formula & system & method & remark & result \\
\hline
amorphous InGaZnO4 (cooled at 3 K/ps) & Zn atom (bonded to 3 O; to 4 O without the defect; 2.89 Å from the defect) at interstitial H (charge -1; as a hydroxyl; nearest metals Zn at 2.3 Å, Zn at 2.6 Å, Zn at 2.6 Å, In at 2.7 Å and Zn at 2.9 Å) & LAK on r²SCAN geometries & such values missed their lab check; a learned potential made the glass; metals trap two of the electrons, and in HSE06 such forms are almost never as stable as charge +1; includes a lasting rearrangement of the glass & quadrupole coupling C_Q of ⁶⁷Zn 8.1 MHz \\
a-SiO2 slab with 4.1 surface OH per nm² & reaction C5H9O2* + H* → tBuCOOH at a full inhibitor layer of pivalic acid (bound by tBuCOOH + OH* → C5H9O2* + H2O; 2.8 per nm²), A = 1.45 nm² per cell & transition-state theory on ωB97M-V//r²SCAN+rVV10 & r2SCAN+rVV10 missed its lab check on layers' densities and losses; an approximate top, which may be no true saddle; an unconfirmed saddle; one patch of a glass that a learned potential made; the saddle covers only part of the step; the slab has a lower form; with estimated vibrations & Arrhenius activation energy of the forward reaction (250 °C) 1.23 eV; log10 of the rate constant of the forward reaction in s⁻¹ (250 °C) 1.3; log10 of the reverse rate constant in s⁻¹ (250 °C) 11.5 \\